Calculated properties

rev-vdW-DF2 gives CH3O on γ-phase TiAl(110) with Al termination (supercell area of 1.37 nm²) (remark: the surface itself rearranges) a work function Φ at 7.3 nm⁻² of 2.63 eV and a mean Bader charge per adsorbate at 7.3 per nm² of -0.93 e.